DFT results

KRbSn₂O₃ [R3̄m] by DFT-PBEsol (remark: doubtful: the cell and its end members may not have kept one structure) => Rb₂Sn₂O₃–K₂Sn₂O₃ mixing energy (R3̄m endmembers as reference) 4.029 meV per atom